Simulation summary

formula; space group; functional; result
LaFeRhP2; I-4m2; r²SCAN; "electrons per atom (filled shells, Rh 4d) 8.3; band centre from the Fermi level (filled shells, Rh 4d) -3.53 eV; electrons per atom (filled shells, P 3p) 3.6; band centre from the Fermi level (filled shells, P 3p) -4.38 eV"
Bi2O2S; P-3m1; r²SCAN; "electrons per atom (filled shells, S 3p) 4.8; band centre from the valence band top (filled shells, S 3p) -1.72 eV"
Zr2NbRu5B2; P4/mbm; r²SCAN; "electrons per atom (filled shells, B 2p) 2.4; band centre from the Fermi level (filled shells, B 2p) -4.05 eV"
Mn3Al4Si2; C2; r²SCAN; "electrons per atom (filled shells, Mn 3d) 6.0; band centre from the Fermi level (filled shells, Mn 3d) -1.90 eV; electrons per atom (filled shells, Al 3p) 2.3; band centre from the Fermi level (filled shells, Al 3p) -4.24 eV; electrons per atom (filled shells, Si 3p) 2.8; band centre from the Fermi level (filled shells, Si 3p) -4.38 eV"
NiPd3As8; R-3; r²SCAN; "electrons per atom (filled shells, Ni 3d) 8.7; band centre from the Fermi level (filled shells, Ni 3d) -2.62 eV; electrons per atom (filled shells, Pd 4d) 8.9; band centre from the Fermi level (filled shells, Pd 4d) -4.04 eV; electrons per atom (filled shells, As 4s) 1.7; band centre from the Fermi level (filled shells, As 4s) -10.95 eV"
Y2PtAuAl4; Amm2; r²SCAN; "electrons per atom (filled shells, Al 3p) 2.3; band centre from the Fermi level (filled shells, Al 3p) -3.24 eV"
La2Ag3AuSn4; P-4m2; r²SCAN; "electrons per atom (filled shells, La 5d) 2.1; band centre from the Fermi level (filled shells, La 5d) -2.13 eV; electrons per atom (filled shells, La 4f) 0.2; band centre from the Fermi level (filled shells, La 4f) -1.40 eV; electrons per atom (filled shells, Ag 4d) 9.7; band centre from the Fermi level (filled shells, Ag 4d) -5.41 eV"
Cs4PtTe; P4/mmm; r²SCAN; "electrons per atom (filled shells, Cs 5p) 6.0; band centre from the valence band top (filled shells, Cs 5p) -9.00 eV; electrons per atom (filled shells, Pt 5d) 9.7; band centre from the valence band top (filled shells, Pt 5d) -0.15 eV; electrons per atom (filled shells, Te 5s) 1.8; band centre from the valence band top (filled shells, Te 5s) -9.23 eV"
ScB12C2; Imma; r²SCAN; "electrons per atom (filled shells, Sc 3d) 1.8; band centre from the Fermi level (filled shells, Sc 3d) -4.12 eV; electrons per atom (filled shells, B 2p) 2.3; band centre from the Fermi level (filled shells, B 2p) -7.15 eV; electrons per atom (filled shells, C 2p) 3.2; band centre from the Fermi level (filled shells, C 2p) -6.16 eV"
Nb4GeC3; P63/mmc; r²SCAN; "electrons per atom (filled shells, Nb 4d) 4.0; electrons per atom (filled shells, Ge 4s) 1.4; band centre from the Fermi level (filled shells, Ge 4s) -9.11 eV; electrons per atom (filled shells, Ge 4p) 2.7; band centre from the Fermi level (filled shells, Ge 4p) -3.59 eV; electrons per atom (filled shells, C 2p) 3.2"
NiRuGe; Cm; r²SCAN; "electrons per atom (filled shells, Ni 3d) 8.9; band centre from the Fermi level (filled shells, Ni 3d) -1.99 eV; electrons per atom (filled shells, Ru 4d) 7.5; band centre from the Fermi level (filled shells, Ru 4d) -2.70 eV; electrons per atom (filled shells, Ge 4s) 1.3; band centre from the Fermi level (filled shells, Ge 4s) -9.85 eV"
PtP2O7; P21/c; r²SCAN; "electrons per atom (filled shells, Pt 5d) 7.6; band centre from the valence band top (filled shells, Pt 5d) -3.76 eV; electrons per atom (filled shells, P 3p) 1.1; band centre from the valence band top (filled shells, P 3p) -6.36 eV; electrons per atom (filled shells, O 2p) 5.0; band centre from the valence band top (filled shells, O 2p) -4.03 eV"
MgFe4(PO4)4; P1; r²SCAN+U; "electrons per atom (filled shells, Fe 3d) 5.9; band centre from the valence band top (filled shells, Fe 3d) -5.06 eV; electrons per atom (filled shells, P 3p) 1.0; band centre from the valence band top (filled shells, P 3p) -6.58 eV; electrons per atom (filled shells, O 2p) 5.1; band centre from the valence band top (filled shells, O 2p) -4.44 eV"
Ce2SnAt2; R-3m; r²SCAN+rVV10; "electrons per atom (filled shells, Ce 5d) 1.8; band centre from the valence band top (filled shells, Ce 5d) -1.93 eV; electrons per atom (filled shells, Ce 4f) 1.2; band centre from the valence band top (filled shells, Ce 4f) -0.07 eV; electrons per atom (filled shells, Sn 5s) 1.4; band centre from the valence band top (filled shells, Sn 5s) -6.28 eV"
K3AgMo2O8; P-3m1; r²SCAN; "electrons per atom (filled shells, K 3p) 6.0; band centre from the valence band top (filled shells, K 3p) -12.35 eV; electrons per atom (filled shells, Ag 4d) 9.9; band centre from the valence band top (filled shells, Ag 4d) -1.08 eV; electrons per atom (filled shells, Mo 4d) 3.5; band centre from the valence band top (filled shells, Mo 4d) -4.47 eV"
Sc2IrGa8; P4/mmm; r²SCAN; "electrons per atom (filled shells, Ga 4p) 2.1; band centre from the Fermi level (filled shells, Ga 4p) -4.01 eV"